Compound	Space group	Case	Functional	Remark	Result
Bi2SeS2	Pnma	-	r²SCAN	-	volume per atom 27.1 Å^3/atom
AgO2Sr	C2/m	-	HSE	-	calculated band gap 1.90 eV
Ba2O5Te	P-1	without spin polarization	r²SCANh	-	calculated band gap 4.30 eV
Hf8N2O	C2/m	-	r²SCAN+rVV10	-	net magnetization 0.00 μB per atom
thortveitite-type As2Ca2O7	-	-	DD-RSH-CAM with spin-orbit coupling	-	calculated smallest vertical gap relative to the band gap E_g, both from DD-RSH-CAM 0.00 eV
PtSi31Ti16	C2	-	r²SCAN	-	calculated band gap 0.00 eV
thortveitite-type Ge2O7Sc2	-	-	an optimally tuned hybrid (PBE-based, with a spin-orbit correction)	-	calculated E_g^dir − E_g (optimally tuned hybrid) 0.02 eV
Ag2Al2SeTe3	C2	(20-1) surface	r²SCAN+rVV10	-	surface energy σ 0.49 J m-2
HoCrO3	Pnma	-	r²SCAN+U	4f moments left out	net magnetization 0.00 μB per atom
chalcopyrite As2MgSn	-	-	HSE	-	calculated direct band gap 1.30 eV; calculated E_g^SOC 1.21 eV
Co4Fe3Ge	P4/mmm	(112) surface	RPBE	-	N adsorption energy (RPBE) -0.36 eV
Al8CoFe2	C2/m	-	r²SCAN	-	shear modulus μ 69 GPa; Young's modulus (Y) 170 GPa
CaHf2Ir3	P-3m1	-	r²SCAN	-	calculated band gap 0.00 eV
As2SrZn2	Pnma	-	r²SCAN+rVV10	-	mass density 5.65 g/cm3; energy above the convex hull of competing phases 25 meV per atom; atomization energy per atom 3.07 eV per atom
stannite-type Ag2S4SnZn	-	-	HSE	-	calculated band gap 1.36 eV
CdAs4	P41212	-	r²SCAN+rVV10	-	mass density 5.67 g/cm3; energy above the convex hull of competing phases -1 meV per atom; atomization energy per atom 2.79 eV per atom
AgBa3Cr4O32P8	P1	-	r²SCAN+U	-	E_f -2.49 eV per atom
kesterite Cu2MgSe4Sn	-	-	the study of doping limits (r²SCAN+rVV10, against HSE06's band edges)	-	n-type pinning energy below the CBM 0.365 eV; Fermi-level limit for hole doping, measured upward from the top of the valence band 0.16 eV
Hf4InRu5	R-3m	(10-17) surface	r²SCAN	-	surface energy σ 2.57 J m-2
As2InK3	Ibam	(010) surface	r²SCAN+rVV10	-	ionization potential 2.46 eV
AgPPtS2	P21/c	-	HSE	-	calculated band gap 2.40 eV
VMo2O6	Pmn21	-	r²SCAN+U	-	volume per atom 11.0 Å^3/atom
KLiTe	P4/nmm	-	r²SCAN+rVV10	-	E_f -1.26 eV per atom
scheelite-type HfSiO4	I41/a	-	r²SCAN+rVV10	-	weighted surface energy of the Wulff shape 1.81 J m-2; dominant facet family's share of the equilibrium crystal shape (ECS) area 20 %; flatness of the Wulff polyhedron 1.28; elongation ratio of the Wulff shape 1; equilibrium morphology sphericity 0.952; 5 nm particle formation energy -3.317 eV per atom
N2Zr5	C2/c	(201) surface	GGA-PBEsol	-	surface energy σ 2.23 J m-2
GaLaOS2	Pbcm	-	r²SCAN+rVV10	-	volume per atom 18.3 Å^3/atom
Cr2K2O8Pb	R-3m	-	r²SCAN+rVV10	or more	effective electron mass m_n* in the direction of largest mass 50 m0
Mg2MoO5	C2/m	-	r²SCAN	-	weighted surface energy of the Wulff shape 0.55 J m-2; dominant facet family's share of the equilibrium crystal shape (ECS) area 38 %; flatness of the Wulff polyhedron 1.33; elongation ratio of the Wulff shape 1.13; equilibrium morphology sphericity 0.85; 5 nm particle formation energy -2.484 eV per atom
GaPd9Sn2	I4mm	-	r²SCAN	-	volume per atom 15.6 Å^3/atom
Ge2Pt	Fm-3m	-	r²SCAN	-	lowest formation energy of an A_B + B_A antisite defect pair 1.43 eV
Sn2SiSe6	Ibam	-	G0W0 from r²SCAN	-	calculated direct–fundamental quasiparticle gap difference (G₀W₀, electron–hole interaction neglected) 0.23 eV
C4Ga3Zr2	P63/mmc	-	r²SCAN	-	compression modulus 185 GPa